Relaxed structures from a DFT study of Si2H6 adsorbed on bare Pd(111)

They can include metastable forms and reference structures, such as a clean host or a free molecule. Learned potentials proposed many of the starting structures, and made any amorphous part.

A slab (H6Pd64Si2), relaxed in r2SCAN+rVV10 with the first 32 atoms held:
72
Lattice="11.0037 0 0 -5.5019 9.5295 0 0 0 28" pbc="T T F"
Pd 0 1.589 5
Pd 2.751 1.589 5
Pd 5.503 1.589 5
Pd 8.254 1.589 5
Pd -1.375 3.971 5
Pd 1.375 3.971 5
Pd 4.127 3.971 5
Pd 6.878 3.971 5
Pd -2.751 6.354 5
Pd 0 6.354 5
Pd 2.751 6.354 5
Pd 5.503 6.354 5
Pd -4.127 8.736 5
Pd -1.375 8.736 5
Pd 1.375 8.736 5
Pd 4.127 8.736 5
Pd 1.375 0.794 7.246
Pd 4.127 0.794 7.246
Pd 6.878 0.794 7.246
Pd 9.629 0.794 7.246
Pd 0 3.177 7.246
Pd 2.751 3.177 7.246
Pd 5.503 3.177 7.246
Pd 8.254 3.177 7.246
Pd -1.375 5.559 7.246
Pd 1.375 5.559 7.246
Pd 4.127 5.559 7.246
Pd 6.878 5.559 7.246
Pd -2.751 7.942 7.246
Pd 0 7.942 7.246
Pd 2.751 7.942 7.246
Pd 5.503 7.942 7.246
Pd 0.004 0.024 9.516
Pd 2.754 0.001 9.488
Pd 5.506 0.006 9.498
Pd -1.371 2.387 9.515
Pd 1.38 2.388 9.513
Pd 4.138 2.383 9.493
Pd 6.873 2.386 9.501
Pd -2.745 4.768 9.502
Pd 0.006 4.754 9.522
Pd 2.752 4.763 9.486
Pd 5.51 4.765 9.48
Pd -4.12 7.161 9.475
Pd -1.37 7.155 9.477
Pd 1.377 7.152 9.474
Pd 4.134 7.157 9.467
Pd 2.755 9.524 9.482
Pd 4.156 4.008 11.742
Pd -0.009 6.401 11.719
Pd 2.778 6.389 11.723
Pd 5.5 6.366 11.718
Pd 8.192 1.535 11.751
Pd 2.795 1.566 11.76
Pd 5.492 1.623 11.814
Pd 6.853 3.995 11.798
Pd 1.389 4.094 11.822
Pd -2.761 6.401 11.766
Pd -4.147 8.711 11.756
Pd -1.388 8.702 11.771
Pd 1.37 8.688 11.772
Pd 4.129 8.704 11.751
Pd 0.005 1.546 11.868
Pd -1.383 4.034 11.872
H 4.156 0.729 12.632
H 6.825 0.712 12.623
H 8.164 4.888 12.639
Si 9.479 2.344 13.366
Si 1.515 2.425 13.385
H 1.582 4.229 13.447
H 1.589 2.273 14.863
H 9.355 2.375 14.853

A slab (H6Pd64Si2), relaxed in r2SCAN+rVV10 with the first 32 atoms held:
72
Lattice="11.0037 0 0 -5.5019 9.5295 0 0 0 28" pbc="T T F"
Pd 0 1.589 5
Pd 2.751 1.589 5
Pd 5.503 1.589 5
Pd 8.254 1.589 5
Pd -1.375 3.971 5
Pd 1.375 3.971 5
Pd 4.127 3.971 5
Pd 6.878 3.971 5
Pd -2.751 6.354 5
Pd 0 6.354 5
Pd 2.751 6.354 5
Pd 5.503 6.354 5
Pd -4.127 8.736 5
Pd -1.375 8.736 5
Pd 1.375 8.736 5
Pd 4.127 8.736 5
Pd 1.375 0.794 7.246
Pd 4.127 0.794 7.246
Pd 6.878 0.794 7.246
Pd 9.629 0.794 7.246
Pd 0 3.177 7.246
Pd 2.751 3.177 7.246
Pd 5.503 3.177 7.246
Pd 8.254 3.177 7.246
Pd -1.375 5.559 7.246
Pd 1.375 5.559 7.246
Pd 4.127 5.559 7.246
Pd 6.878 5.559 7.246
Pd -2.751 7.942 7.246
Pd 0 7.942 7.246
Pd 2.751 7.942 7.246
Pd 5.503 7.942 7.246
Pd 2.764 0 9.486
Pd -1.366 2.382 9.48
Pd 1.382 2.389 9.489
Pd 4.133 2.384 9.476
Pd 6.887 2.384 9.472
Pd -2.743 4.775 9.504
Pd 0.012 4.762 9.517
Pd 2.751 4.765 9.494
Pd 5.507 4.765 9.472
Pd -4.102 7.143 9.495
Pd -1.365 7.141 9.532
Pd 1.364 7.135 9.525
Pd 4.129 7.143 9.467
Pd -5.491 9.527 9.475
Pd 0.007 9.528 9.494
Pd 2.747 9.519 9.474
Pd 0 1.557 11.747
Pd 2.756 1.572 11.729
Pd 8.261 1.561 11.712
Pd 4.167 3.988 11.736
Pd 5.505 6.375 11.724
Pd -4.126 8.748 11.745
Pd 4.144 8.733 11.725
Pd 5.512 1.637 11.756
Pd -1.417 3.898 11.796
Pd 1.494 3.922 11.793
Pd 6.84 3.972 11.754
Pd 2.799 6.386 11.752
Pd 1.413 8.74 11.792
Pd -1.397 8.796 11.815
Pd -2.765 6.373 11.875
Pd 0.036 6.37 11.902
H 5.583 0.109 12.57
H 8.16 4.649 12.617
H 1.673 3.853 13.426
Si 0.03 4.601 13.377
Si -1.214 7.398 13.595
H -2.385 6.732 14.281
H -0.404 7.939 14.725
H -0.186 4.582 14.849

A slab (H6Pd64Si2), relaxed in rev-vdW-DF2 with the first 32 atoms held:
72
Lattice="11.0752 0 0 -5.5376 9.5914 0 0 0 28.182" pbc="T T F"
Pd 0 1.599 5.033
Pd 2.769 1.599 5.033
Pd 5.539 1.599 5.033
Pd 8.308 1.599 5.033
Pd -1.384 3.997 5.033
Pd 1.384 3.997 5.033
Pd 4.154 3.997 5.033
Pd 6.923 3.997 5.033
Pd -2.769 6.395 5.033
Pd 0 6.395 5.033
Pd 2.769 6.395 5.033
Pd 5.539 6.395 5.033
Pd -4.154 8.793 5.033
Pd -1.384 8.793 5.033
Pd 1.384 8.793 5.033
Pd 4.154 8.793 5.033
Pd 1.384 0.799 7.293
Pd 4.154 0.799 7.293
Pd 6.923 0.799 7.293
Pd 9.692 0.799 7.293
Pd 0 3.198 7.293
Pd 2.769 3.198 7.293
Pd 5.539 3.198 7.293
Pd 8.308 3.198 7.293
Pd -1.384 5.595 7.293
Pd 1.384 5.595 7.293
Pd 4.154 5.595 7.293
Pd 6.923 5.595 7.293
Pd -2.769 7.994 7.293
Pd 0 7.994 7.293
Pd 2.769 7.994 7.293
Pd 5.539 7.994 7.293
Pd -1.375 2.396 9.534
Pd 6.926 2.393 9.546
Pd -2.764 4.79 9.544
Pd 0.007 4.802 9.54
Pd 1.385 7.198 9.547
Pd 4.162 7.191 9.547
Pd 2.77 9.582 9.546
Pd 2.766 0.002 9.581
Pd 1.395 2.396 9.556
Pd 4.164 2.393 9.565
Pd 2.777 4.791 9.55
Pd 5.537 4.796 9.563
Pd -4.146 7.193 9.563
Pd -1.384 7.205 9.568
Pd -5.526 9.586 9.563
Pd -0.007 9.583 9.569
Pd -0.018 1.612 11.813
Pd 8.358 1.609 11.821
Pd -1.354 3.97 11.846
Pd 1.345 4.034 11.827
Pd 6.911 3.991 11.839
Pd 0.025 6.389 11.819
Pd 2.756 6.402 11.812
Pd 4.123 8.805 11.832
Pd 2.712 1.641 11.906
Pd 5.613 1.648 11.868
Pd 4.163 4.023 11.865
Pd -2.763 6.3 11.86
Pd 5.508 6.373 11.857
Pd -4.197 8.816 11.929
Pd -1.352 8.766 11.935
Pd 1.401 8.762 11.861
H 7.046 0.775 12.679
H 2.717 3.309 12.699
H 8.318 4.679 12.729
H 5.431 7.976 12.706
Si 4.196 0.912 13.453
Si -2.812 7.861 13.467
H 4.228 1.019 14.951
H -2.913 7.794 14.964

A slab (H6Pd64Si2), relaxed in vdW-DF2 with the first 32 atoms held:
72
Lattice="11.5682 0 0 -5.7841 10.0183 0 0 0 29.4364" pbc="T T F"
Pd 0 1.671 5.257
Pd 2.892 1.671 5.257
Pd 5.785 1.671 5.257
Pd 8.677 1.671 5.257
Pd -1.446 4.175 5.257
Pd 1.445 4.175 5.257
Pd 4.339 4.175 5.257
Pd 7.231 4.175 5.257
Pd -2.892 6.68 5.257
Pd 0 6.68 5.257
Pd 2.892 6.68 5.257
Pd 5.785 6.68 5.257
Pd -4.339 9.184 5.257
Pd -1.446 9.184 5.257
Pd 1.445 9.184 5.257
Pd 4.339 9.184 5.257
Pd 1.445 0.835 7.618
Pd 4.339 0.835 7.618
Pd 7.231 0.835 7.618
Pd 10.123 0.835 7.618
Pd 0 3.34 7.618
Pd 2.892 3.34 7.618
Pd 5.785 3.34 7.618
Pd 8.677 3.34 7.618
Pd -1.446 5.844 7.618
Pd 1.445 5.844 7.618
Pd 4.339 5.844 7.618
Pd 7.231 5.844 7.618
Pd -2.892 8.349 7.618
Pd 0 8.349 7.618
Pd 2.892 8.349 7.618
Pd 5.785 8.349 7.618
Pd 2.887 0.004 10.018
Pd -1.435 2.505 9.955
Pd 1.457 2.503 9.983
Pd 4.345 2.498 9.989
Pd 7.231 2.5 9.97
Pd -2.889 5.005 9.966
Pd 0.001 5.021 9.96
Pd 2.897 5.005 9.97
Pd 5.782 5.008 9.981
Pd -4.332 7.518 9.985
Pd -1.452 7.538 10.002
Pd 1.44 7.522 9.961
Pd 4.344 7.513 9.964
Pd -5.771 10.014 9.99
Pd -0.02 10.011 10.005
Pd 2.886 10.011 9.965
Pd -0.021 1.685 12.342
Pd 8.741 1.681 12.345
Pd 0.021 6.684 12.335
Pd 2.867 6.693 12.326
Pd 5.881 1.738 12.416
Pd -1.408 4.141 12.39
Pd 1.39 4.224 12.358
Pd 4.35 4.205 12.39
Pd 7.209 4.174 12.373
Pd -2.883 6.56 12.395
Pd 5.747 6.649 12.378
Pd 1.451 9.145 12.39
Pd 4.296 9.204 12.36
Pd 2.813 1.722 12.474
Pd -4.395 9.213 12.505
Pd -1.423 9.163 12.563
H 7.384 0.788 13.113
H 2.835 3.499 13.134
H 5.631 8.306 13.142
H 8.691 4.828 13.193
Si 4.395 1.013 13.985
Si -2.977 8.162 14.001
H 4.411 1.121 15.475
H -3.079 8.103 15.49

A slab (H6Pd64Si2), relaxed in RPBE with the first 32 atoms held:
72
Lattice="11.2557 0 0 -5.6278 9.7477 0 0 0 28.6412" pbc="T T F"
Pd 0 1.625 5.114
Pd 2.814 1.625 5.114
Pd 5.629 1.625 5.114
Pd 8.443 1.625 5.114
Pd -1.406 4.062 5.114
Pd 1.407 4.062 5.114
Pd 4.221 4.062 5.114
Pd 7.036 4.062 5.114
Pd -2.814 6.5 5.114
Pd 0 6.5 5.114
Pd 2.814 6.5 5.114
Pd 5.629 6.5 5.114
Pd -4.221 8.936 5.114
Pd -1.407 8.936 5.114
Pd 1.407 8.936 5.114
Pd 4.221 8.936 5.114
Pd 1.407 0.812 7.412
Pd 4.221 0.812 7.412
Pd 7.035 0.812 7.412
Pd 9.85 0.812 7.412
Pd 0 3.25 7.412
Pd 2.814 3.25 7.412
Pd 5.629 3.25 7.412
Pd 8.443 3.25 7.412
Pd -1.407 5.686 7.412
Pd 1.406 5.686 7.412
Pd 4.221 5.686 7.412
Pd 7.035 5.686 7.412
Pd -2.814 8.124 7.412
Pd 0 8.124 7.412
Pd 2.814 8.124 7.412
Pd 5.629 8.124 7.412
Pd 2.807 0.005 9.733
Pd -1.401 2.438 9.688
Pd 1.415 2.436 9.711
Pd 4.23 2.433 9.72
Pd 7.034 2.435 9.704
Pd -2.813 4.871 9.699
Pd 0.004 4.881 9.694
Pd 2.819 4.872 9.703
Pd 5.623 4.877 9.718
Pd -4.215 7.312 9.718
Pd -1.41 7.324 9.723
Pd 1.404 7.319 9.699
Pd 4.226 7.31 9.699
Pd -5.618 9.744 9.718
Pd -0.011 9.742 9.723
Pd 2.813 9.74 9.699
Pd -0.025 1.642 11.999
Pd 8.486 1.633 12.012
Pd -1.386 4.038 12.038
Pd 1.364 4.099 12.021
Pd 7.019 4.062 12.032
Pd 0.023 6.496 12.005
Pd 2.793 6.511 11.997
Pd 5.592 6.483 12.05
Pd 4.191 8.949 12.028
Pd 2.754 1.673 12.115
Pd 5.701 1.674 12.084
Pd 4.224 4.089 12.058
Pd -2.811 6.405 12.07
Pd -1.38 8.908 12.133
Pd 1.42 8.913 12.055
Pd -4.27 8.958 12.142
H 7.157 0.788 12.84
H 2.761 3.368 12.856
H 8.449 4.75 12.887
H 5.512 8.103 12.866
Si 4.25 0.907 13.65
Si -2.852 8.003 13.665
H 4.28 1.016 15.151
H -2.95 7.93 15.166
